An O atom (bonded to 2 Ga and 1 Zn; 2.54 Å from the defect) at interstitial H (charge -1; as H on metal; nearest metals In at 1.9 Å, Zn at 2.1 Å, Ga at 2.1 Å, Zn at 2.3 Å and In at 3.1 Å) in InGaZnO4 in the amorphous phase was studied in r2SCAN meta-GGA (remark: such values missed their lab check; a learned potential made the glass; usually not the lowest form at this charge), where its quadrupole coupling C_Q of ¹⁷O equals 3.32 MHz and its field-gradient asymmetry η equals 0.33.